Simulation summary

Mg6SeSTe4 in C2/m by rVV10 (remark: doubtful: it includes the strain energy of another functional's geometry) -> formation energy -0.9 eV per atom
cubic ScPtCoIn in F$\bar{4}$3m by r2SCAN meta-GGA -> formation energy -0.7 eV per atom
cubic Hf$_{2}$MoAg in Fm$\bar{3}$m by DFT-LDA -> formation energy -0.1 eV per atom
tetragonal TaZnSi$_{2}$ in P4/mmm by HSE06 hybrid DFT (remark: doubtful: it includes the strain energy of another functional's geometry) -> formation energy 0.1 eV per atom